First-principles data

When substitutional lithium in diamond (C) (charge -2, spin 1/2, about C3v symmetry, nucleus: C with 4 C at 1.53 to 1.55 Å, 2.4 Å from the atom with the most spin, mean of 3 alike) is calculated with DD-PBE0 on HSE06 geometries, the isotropic HFCC for ¹³C is 26.2 MHz, the anisotropic ¹³C HFC A_aniso (A∥ = A_iso + 2A_aniso) is 3.98 MHz and the site spin magnetisation (Voronoi-cell integration) is 0.030 electrons. We ran DD-PBE0 on HSE06 geometries on substitutional vanadium on the silicon site adjacent to substitutional gallium on the silicon site in 4H-SiC (4H polytype, charge -1, spin 1/2, on the hexagonal site of Si and the quasi-cubic site of Si, about Cs symmetry, nucleus: C with 3 Si at 1.86 to 1.88 Å and 1 V at 1.98 Å, 1.98 Å from the atom with the most spin) and found that its isotropic HFCC for ¹³C is -16.6 MHz, its anisotropic ¹³C HFC A_aniso (A∥ = A_iso + 2A_aniso) is -0.91 MHz and its site spin magnetisation (Voronoi-cell integration) is -0.007 electrons. When C on O's site next to La on Al's site in α-Al2O3 (R-3c) (charge +1, spin 1/2, about C1 symmetry, nucleus: C with 1 O at 1.45 Å, 3 Al at 1.94 to 2.26 Å and 1 La at 2.38 Å, part of the defect and with the most spin) is calculated with r2SCAN on HSE06 geometries (remark: this charge is never the stable one; in a test radical the isotropic part was over 25% off the all-electron value), the isotropic HFCC for ¹³C is 109 MHz and the anisotropic ¹³C HFC A_aniso (A∥ = A_iso + 2A_aniso) is 65.2 MHz. When substitutional fluorine on the oxygen site adjacent to substitutional carbon on the oxygen site in polar orthorhombic HfO2 (Pca21, orthorhombic) (charge +2, spin 1/2, on the O site with 3 Hf at a mean 2.10 Å and the O site with 3 Hf at a mean 2.10 Å, about C1 symmetry, nucleus: C with 1 O at 1.43 Å and 4 Hf at 2.17 to 2.85 Å, part of the defect and with the most spin) is calculated with DD-PBE0 on HSE06 geometries (remark: the electron may be partly the host's own), the isotropic HFCC for ¹³C is 32.4 MHz, the anisotropic ¹³C HFC A_aniso (A∥ = A_iso + 2A_aniso) is 57.3 MHz and the site spin magnetisation (Voronoi-cell integration) is 0.624 electrons. When substitutional magnesium on the aluminum site adjacent to substitutional carbon on the nitrogen site in wurtzite AlN (charge -1, spin 1/2, about C3v symmetry, nucleus: C with 3 Al at 1.91 Å and 1 Mg at 2.16 Å, part of the defect and with the most spin) is calculated with DD-PBE0 on HSE06 geometries, the isotropic HFCC for ¹³C is 26.9 MHz, the anisotropic ¹³C HFC A_aniso (A∥ = A_iso + 2A_aniso) is 59.2 MHz and the site spin magnetisation (Voronoi-cell integration) is 0.674 electrons.